Calculated properties

formula  space group  experimental value  functional  ΔHf [eV/atom]
O8TeZr3  P21/c  -  r²SCAN  -3.06
Mn7Pt24Th  Pm-3m  -  r²SCAN  -0.56
SnGeF6  R-3  -  r²SCAN  -2.45
Mg2Sb2Sr2Te  R-3m  -  r²SCAN+rVV10  -1.25
CoLa4Ni16Ru3  P-6  -  r²SCAN  -0.16
ordered GeSe0.75S0.25  P63mc  -  r²SCAN+rVV10  -0.25
N8Re2Zn5  I-4m2  -  HSE06  0.03
silver sulfide (Ag2S)  P212121  Ag2S (α, orthorhombic, P21/c): formation enthalpy = -32.6 kJ/mol (298 K)  HSE06  -0.11
C21Sc17Ta4Ti4  P-1  -  r²SCAN  -0.74
La2O7Pd2  Fd-3m  -  r²SCAN  -2.02
CsRbSiTe3  C2/m  -  r²SCAN+rVV10  -0.82
Ag4NaS10Tl5  I-4  -  r²SCAN+rVV10  -0.29
LiPrCo26Ni14Al4B12  R3m  -  r²SCAN  -0.24
Br2NbSe2  P-1  -  r²SCAN+rVV10  -0.90
Ba2Gd2Co6Si6I  I4/mmm  -  r²SCAN  -0.74
SbSrZr  I4/mmm  -  r²SCAN+rVV10  -0.83